| crystal | symmetry | system | theory | remark | result |
|---|---|---|---|---|---|
| Zr5In | Cmmm | (100) surface, 8.8 Å film | N12 | - | density of electronic states g(E) within roughly 0.2 eV on either side of the Fermi level 1.452 states/eV per atom |
| Mo-Ru-Ni compound MoRu2Ni | Imm2, orthorhombic | (1 0 0) slab, 8.1 Å thick layer | vdW-DF2 | - | density of electronic states g(E) within roughly 0.2 eV on either side of the Fermi level 1.238 states/eV per atom |
| rutile VO2(1 0 0) slab | - | 9.1 Å thick layer | PBEsol+U | - | density of electronic states g(E) within roughly 0.2 eV on either side of the Fermi level 0.252 states/eV per atom; spin polarization near the Fermi level 100 %; maximum atom-resolved spin moment 1.466 μB |
| Ag-Cu-Al compound Ag3CuAl2 | P4mm, tetragonal | (1 1 0) slab, 10.7 Å thick layer | DFT (PBEsol) | - | density of electronic states g(E) within roughly 0.2 eV on either side of the Fermi level 0.269 states/eV per atom |
| Zr3Ti3GeSi2(10-10) slab | P-62m, hexagonal | 12.2 Å thick layer | HSE06 hybrid DFT | - | density of electronic states g(E) within roughly 0.2 eV on either side of the Fermi level 0.615 states/eV per atom |
| Ir-Rh compound Ir2Rh | P4/mmm, tetragonal | - | rev-vdW-DF2 | - | density of electronic states g(E) within roughly 0.2 eV on either side of the Fermi level 1.057 states/eV per atom |
| uranium technetium carbide UTcC2 | Pnma, orthorhombic | (0 0 1) slab, 11.0 Å thick layer | rVV10+SOC | - | density of electronic states g(E) within roughly 0.2 eV on either side of the Fermi level 1.462 states/eV per atom |
| Ti2NbCN2(1 1 0) slab | I4mm, tetragonal | 10.7 Å thick layer | rVV10 | - | density of electronic states g(E) within roughly 0.2 eV on either side of the Fermi level 0.390 states/eV per atom |
| Sc-Pt-Pd-Zn compound ScPtPdZn | I-4m2, tetragonal | (1 0 0) slab, 8.2 Å thick layer | r2SCAN meta-GGA | - | density of electronic states g(E) within roughly 0.2 eV on either side of the Fermi level 0.526 states/eV per atom |
| Mg-Pt-Ag compound Mg6Pt2Ag | P-3m1, trigonal | (10-10) slab, 8.0 Å thick layer | r2SCAN+SOC | doubtful | density of electronic states g(E) within roughly 0.2 eV on either side of the Fermi level 0.356 states/eV per atom |
| Hf-Pd-In compound HfPd5In4 | P4/mmm, tetragonal | (1 1 0) slab, 4.7 Å thick layer | r2SCAN meta-GGA | - | density of electronic states g(E) within roughly 0.2 eV on either side of the Fermi level 0.497 states/eV per atom |
| cobalt niobium germanide CoNbGe2 | P4/nmm, tetragonal | - | DFT-LDA | - | density of electronic states g(E) within roughly 0.2 eV on either side of the Fermi level 0.583 states/eV per atom |